The initial uptake of MoCl5 after the inhibitor pyridine (100 Pa; a layer with a one-molecule gap in each cell wherever it stays) on Mo(110) (clean) vs. a-HfO2 (6.7 OH nm⁻²) (gas-phase precursor at a pressure of 10 Pa) was studied in transition-state theory on optB88-vdW//r2SCAN+rVV10 (no better than guessing on published processes) (remark: r2SCAN+rVV10 missed its lab check on sticking probabilities; first steps on ideal surfaces, not a film's selectivity; one patch of a glass that a learned potential made; this approach missed its lab check on selectivity; uptake on HfO2 may be too high; uptake on Mo(110) may be too high), where its log10 of the uptake rate ratio of Mo(110) to HfO2 at 250 °C equals 0.0 and its log10 of the uptake rate ratio of Mo(110) to HfO2 at 400 °C equals -0.1.